With DFT (r2SCAN), we obtain for ordered Hf0.4Zr0.2Ti0.4OsIrAl (C2) a shear modulus of 141 GPa and an E of 355 GPa.
With r2SCANh, we obtain for RaAgBiTe3 (Cmcm) a total magnetic moment per atom of 0.0 Bohr magnetons per atom.
With DFT (r2SCAN), we obtain for La2Ni3 (Cmcm) (remark: the magnetic order is undecided) a largest site-resolved magnetic moment of 0.34 μB, a magnetization of 0.00 T, an absolute spin polarisation at the Fermi level of 0.00 % and an energy change from FM to the most stable non-FM ordering of -2 meV per magnetic atom.
With r2SCAN+rVV10, we obtain for TiSn2O4 (P42/mbc) a D_calc of 5.47 g cm⁻³, an energy relative to competing phases of 28 meV per atom and an atomization energy per atom of 5.58 eV per atom.
Calculations on Tl3ZnCl5 (I4/mcm) with r2SCAN+rVV10 yield a mean atomic volume of 27 A^3/atom.
With r2SCAN+rVV10, we obtain for Ag3VS4 (P-43m) a calculated band-gap energy of 0.0 eV.
With DFT (r2SCAN), we obtain for NiSi (Pmmn) a √⟨v_F²⟩ of 6.61 10⁵ m/s, a plasma frequency ωp along a of 4.92 eV, a b-axis plasma frequency of 4.79 eV and a c-axis plasma energy ħω_p of 5.40 eV.
With r2SCAN+rVV10, we obtain for ordered NaTa0.5Nb0.5Te2 (P-6m2) a D_calc of 6.91 g cm⁻³ and an atomization energy per atom of 4.09 eV per atom.
Calculations on the (11-26) surface of Zr3N (R-3c) with DFT (r2SCAN) yield a WF of 3.1 eV.
With DFT (r2SCAN), we obtain for Mo5N9 (P-6m2) a shear modulus of 212 GPa and an E of 529 GPa.
Calculations on LiCl·H2O (Cmcm) with r2SCAN+rVV10 yield a mean atomic volume of 13 A^3/atom.
Calculations on Ba2Zr6N9 (P-1) with DFT (r2SCAN) yield a calculated band-gap energy of 0.0 eV.
With r2SCAN+rVV10, we obtain for ZnP2 (Pna21) a total magnetic moment per atom of 0.0 Bohr magnetons per atom.
Calculations on the (100) surface of Ir2Te3Se3 (Pmn21) with r2SCAN+rVV10 yield a valence band maximum below the vacuum level of 5.0 eV.
Calculations on the (11-20) face of SrMgSbI (P3m1) with DFT (r2SCAN) yield a surface formation energy of 0.5 J/m².
With RPBE, we obtain for TaBe2C2 (P-3m1) (compare: mixture) a RPBE equilibrium volume of 8.76 A^3/atom and a RPBE formation energy of -0.292 eV per atom.
With DFT (r2SCAN), we obtain for Ti5Ta2Si2N10 (R-3m) (non-spin-polarized) a mean atomic volume of 10 A^3/atom.
Calculations on NiInSb2 (I-42d) with HSE06+D3 yield a D_calc of 6.96 g cm⁻³ and an energy relative to competing phases of 372 meV per atom.
Calculations on Ba2Ni9B6 (R-3c) with DFT (r2SCAN) yield a D_calc of 6.99 g cm⁻³, an energy relative to competing phases of -5 meV per atom, an atomization energy per atom of 5.21 eV per atom and a density of states at the Fermi level of 0.37 per eV per atom.
Calculations on LiMg15Al2Te18 (P-1) with DFT (r2SCAN) yield a calculated band-gap energy of 2.6 eV.
With DFT (r2SCAN), we obtain for Mg2Ti3Pd17Au6 (P4/mmm) a shear modulus of 58 GPa and an E of 156 GPa.
With DFT (r2SCAN), we obtain for SrPbAlTaO6 (F-43m) an enthalpy of formation of -2.9 eV per atom.
Calculations on NdSI (P4/nmm) with r2SCAN+rVV10 (remark: 4f moments left out) yield a total magnetic moment per atom of 0.0 Bohr magnetons per atom.
With DFT (r2SCAN), we obtain for Fe2AlSi (Fm-3m) a D_calc of 6.48 g cm⁻³, an atomization energy per atom of 4.64 eV per atom and a density of states at the Fermi level of 0.632 per eV per atom.
With DFT (r2SCAN), we obtain for Mg3Zr4N7 (R3m) a compression modulus of 186 GPa.
With DFT (r2SCAN), we obtain for GaRh2O6 (P42/mnm) a total magnetic moment per atom of 0.0 Bohr magnetons per atom.
Calculations on ordered MgTe0.25Se0.75 (P3m1) with r2SCAN+rVV10 yield a D_calc of 3.45 g cm⁻³, an energy relative to competing phases of 32 meV per atom and an atomization energy per atom of 3.56 eV per atom.
Calculations on Al7Si28BC28N8 (P3m1) with hybrid DFT (HSE06) yield a mean atomic volume of 10 A^3/atom.
With r2SCANh, we obtain for TlCuZn14S16 (I-42m) a mean atomic volume of 20 A^3/atom.
Calculations on PbPr6O4(PO4)4 (P-1) with hybrid DFT (HSE06) yield a D_calc of 5.72 g cm⁻³ and an energy relative to competing phases of 34 meV per atom.
With r2SCAN+rVV10, against HSE06's band edges, we obtain for N incorporated on the O sublattice in (COS)(CO2)7 (R3) a deepest defect energy level (above the VBM or below the CBM, whichever is closer) of 2.16 eV, a peak position of the acceptor luminescence band of 1.69 eV and a classical energy barrier to non-radiative capture at the defect of 1.55 eV.
With DFT (r2SCAN), we obtain for ordered LiCuHg0.5Zn0.5Sn0.5Si0.5S4 (P2) a D_calc of 4.13 g cm⁻³, an energy relative to competing phases of 16 meV per atom and an atomization energy per atom of 3.55 eV per atom.